The reaction RuO4 → RuO4* (in which the surface's Si-N bond parts) at a full inhibitor layer of CF3COOH (bound by CF3COOH + NH2* → C2O2F3* + NH3; 3.4 per nm²) on a-Si3N4 with 4.3 NH2/nm² and 4.3 NH/nm² (A = 1.16 nm², P = 10 Pa) was studied in transition-state theory on HSE06-D3(BJ)//r²SCAN+rVV10 (remark: not checked against measurements; from a constrained structure, not a true saddle; its edge-sharing tetrahedra may be unusually reactive; one patch of a glass that a learned potential made; the slab has a lower form; with estimated vibrations), where its Arrhenius activation energy for reaction from the adsorbed state (250 °C) equals 3.08 eV, its common logarithm of the forward reaction rate coefficient (per second, from the adsorbed state) at 250 °C equals -17.4 and its log10 of the reactive uptake coefficient at 250 °C equals -29.0.

Within transition-state theory on ωB97M-V//r²SCAN+rVV10, the reaction Mo(MeCp)(CO)2(NO) → Mo(MeCp)(CO)(NO)* + CO (Mo(MeCp)(CO)2(NO) = dicarbonyl(methylcyclopentadienyl)(nitrosyl)molybdenum) on amorphous Al2O3 with 7.2 OH per nm² (1.11 nm² cell, gas at 10 Pa) (remark: r2SCAN+rVV10 missed its lab check on sticking probabilities; one patch of a glass that a learned potential made; the slab has a lower form) is found to have an Arrhenius activation energy for reaction from the adsorbed state (250 °C) of 1.06 eV, a common logarithm of the forward reaction rate coefficient (per second, from the adsorbed state) at 250 °C of 1.7, a log10(k_rev/s⁻¹) at 250 °C of 4.6 and a log10 of the reactive uptake coefficient at 250 °C of -5.6.

The reaction [C5H7O2]* + Mo(cht)(CO)3 → [C5H7O2]Mo(cht)(CO)2* + CO (Mo(cht)(CO)3 = tricarbonyl(cycloheptatriene)molybdenum) at a full inhibitor layer of acetylacetone (enol) (bound by Hacac → C5H7O2* + ½ H2; 3.3 per nm²) on clean Mo(110) surface (A = 1.54 nm², P = 10 Pa) was studied in transition-state theory on optB88-vdW//r²SCAN+rVV10 (remark: not checked against measurements; an unconfirmed saddle; with estimated vibrations), where its Arrhenius activation energy for reaction from the adsorbed state (250 °C) equals 1.98 eV, its common logarithm of the forward reaction rate coefficient (per second, from the adsorbed state) at 250 °C equals -9.4, its log10(k_rev/s⁻¹) at 250 °C equals 12.2 and its log10 of the reactive uptake coefficient at 250 °C equals -20.6.

The reaction MoCl5 → MoCl4* + Cl* at a full inhibitor layer of hexafluoroacetylacetone (enol) (bound by Hhfac → C5HO2F6* + ½ H2; 2.8 per nm²) on clean (100) surface of TiN (A = 1.78 nm², P = 10 Pa) was studied in transition-state theory on r²SCAN+rVV10 (remark: not checked against measurements; an unconfirmed saddle; the adsorbed precursor is ionized, so this holds only at about one per cell; with estimated vibrations), where its Arrhenius activation energy for reaction from the adsorbed state (400 °C) equals 0.80 eV, its log10 of the attempt frequency for reaction from the adsorbed state in s⁻¹ at 400 °C equals 10.8, its common logarithm of the forward reaction rate coefficient (per second, from the adsorbed state) at 400 °C equals 4.8 and its log₁₀ of the forward reaction rate per surface site (s⁻¹) at 400 °C, back reaction ignored equals -2.9.

The reaction Si-H* + GeCl4 → Si-Cl* + GeHCl3 on silicon (100) surface, 2×1 dimer reconstruction, with one hydrogen atom on each dimer atom (A = 1.18 nm², P = 10 Pa) was studied in transition-state theory on HSE06-D3(BJ)//r²SCAN+rVV10 (remark: r2SCAN+rVV10 missed its lab check on sticking probabilities), where its Arrhenius activation energy for reaction from the adsorbed state (250 °C) equals 1.36 eV, its common logarithm of the forward reaction rate coefficient (per second, from the adsorbed state) at 250 °C equals -0.6, its log10(k_rev/s⁻¹) at 250 °C equals -4.2 and its log10 of the reactive uptake coefficient at 250 °C equals -12.8.

Within transition-state theory on rev-vdW-DF2//r²SCAN+rVV10, the reaction Hf(NO3)4 → Hf(NO3)3* + NO3* on hydroxylated monoclinic ZrO2(-111) facet bearing 4.5 bridging OH groups per square nanometer (A = 1.33 nm², P = 10 Pa) (remark: this method missed its lab check on sticking probabilities; a higher saddle may lie on the way; includes a rearrangement of the surface; the adsorbed molecule has a nearly broken bond) is found to have an Arrhenius activation energy for reaction from the adsorbed state (250 °C) of 0.75 eV, a common logarithm of the forward reaction rate coefficient (per second, from the adsorbed state) at 250 °C of 6.6 and a log₁₀ of the forward reaction rate per surface site (s⁻¹) at 250 °C, back reaction ignored of 4.0.

Within transition-state theory on optB88-vdW//r²SCAN+rVV10, the reaction ZrCp(NMe2)3 → C11H22N3Zr* + H* (by C-H scission; ZrCp(NMe2)3 = (cyclopentadienyl)tris(dimethylamido)zirconium) at a full inhibitor layer of aniline (bound by aniline → C6H6N* + ½ H2; 2.0 per nm²) on bare W(110) (1.48 nm² cell, gas at 10 Pa) (remark: not checked against measurements; its electronic state is in doubt; with estimated vibrations) is found to have an Arrhenius activation energy for reaction from the adsorbed state (250 °C) of 0.55 eV and a common logarithm of the forward reaction rate coefficient (per second, from the adsorbed state) at 250 °C of 2.7.

Within transition-state theory on optB88-vdW//r²SCAN+rVV10, the reaction SiMe3(NMe2) → C5H14NSi* + H* (by C-H scission; SiMe3(NMe2) = (dimethylamino)trimethylsilane) on bare Ir(111) (1.02 nm² cell, gas at 10 Pa) (remark: r2SCAN+rVV10 missed its lab check on sticking probabilities) is found to have an Arrhenius activation energy for reaction from the adsorbed state (250 °C) of 0.49 eV, a common logarithm of the forward reaction rate coefficient (per second, from the adsorbed state) at 250 °C of 6.9, a log10(k_rev/s⁻¹) at 250 °C of 4.4 and a log10 of the reactive uptake coefficient at 250 °C of -1.4.

The reaction [C2H3O2]* + Ru(cymene)(chd) → [C2H3O2]Ru(cymene)* + chd (Ru(cymene)(chd) = (1,3-cyclohexadiene)(p-cymene)ruthenium) at a full inhibitor layer of acetic acid (bound by AcOH → C2H3O2* + ½ H2; 7.6 per nm²) on clean Ru(0001) surface (A = 1.57 nm², P = 10 Pa) was studied in transition-state theory on optB88-vdW//r²SCAN+rVV10 (remark: not checked against measurements; from a constrained structure, not a true saddle; the constraint may raise the top; with estimated vibrations), where its Arrhenius activation energy for reaction from the adsorbed state (250 °C) equals 2.77 eV, its common logarithm of the forward reaction rate coefficient (per second, from the adsorbed state) at 250 °C equals -14.4 and its log10 of the reactive uptake coefficient at 250 °C equals -29.5.

The reaction O-H* + MoCl5 → O-MoCl4* + HCl at a full inhibitor layer of bis(dimethylamino)dimethylsilane (bound by SiMe2(NMe2)2 + 2 H* → SiC4H13N* + C2H7N; 2.0 per nm²), less one molecule per cell, on amorphous WO3 slab with a surface OH density of 4.1 per nm², modeling the native oxide on tungsten (A = 1.46 nm², P = 10 Pa) was studied in transition-state theory on HSE06-D3(BJ)//r²SCAN+rVV10 (remark: not checked against measurements; a structure isn't fully relaxed; from a constrained structure, not a true saddle; one patch of a glass that a learned potential made; with estimated vibrations), where its Arrhenius activation energy for reaction from the adsorbed state (400 °C) equals 0.03 eV, its common logarithm of the forward reaction rate coefficient (per second, from the adsorbed state) at 400 °C equals 12.9 and its log10 of the reactive uptake coefficient at 400 °C equals 0.0.

Within transition-state theory on optB88-vdW//r²SCAN+rVV10, the reaction [C2H5S]* + Hf(NMe2)4 → NMe2* + [C2H5S]Hf(NMe2)3 (Hf(NMe2)4 = tetrakis(dimethylamido)hafnium) at a full inhibitor layer of ethanethiol (bound by EtSH + OH* → C2H5S* + H2O; 3.3 per nm²) on amorphous HfO2 with 6.7 OH per nm² (1.19 nm² cell, gas at 10 Pa) (remark: not checked against measurements; from a constrained structure, not a true saddle; one patch of a glass that a learned potential made; the products lie above the transition state; with estimated vibrations) is found to have an Arrhenius activation energy for reaction from the adsorbed state (250 °C) of 0.71 eV, a common logarithm of the forward reaction rate coefficient (per second, from the adsorbed state) at 250 °C of 6.3 and a log10 of the reactive uptake coefficient at 250 °C of -10.6.

The reaction [C4H9O3P]H* + HfCp(NMe2)3 → [C4H9O3P]Hf(C5H5)(NMe2)2* + HNMe2 (HfCp(NMe2)3 = (cyclopentadienyl)tris(dimethylamido)hafnium) at a full inhibitor layer of butylphosphonic acid (bound by BuPO3H2 → PC4H10O3* + ½ H2; 5.4 per nm²), less one molecule per cell, on clean Cu(111) surface (A = 1.48 nm², P = 10 Pa) was studied in transition-state theory on rev-vdW-DF2//r²SCAN+rVV10 (remark: not checked against measurements; from a constrained structure, not a true saddle; the reference layer relaxed to a lower form; with estimated vibrations), where its Arrhenius activation energy for reaction from the adsorbed state (250 °C) equals 2.02 eV, its common logarithm of the forward reaction rate coefficient (per second, from the adsorbed state) at 250 °C equals -6.7, its log10(k_rev/s⁻¹) at 250 °C equals 11.2 and its log10 of the reactive uptake coefficient at 250 °C equals -22.2.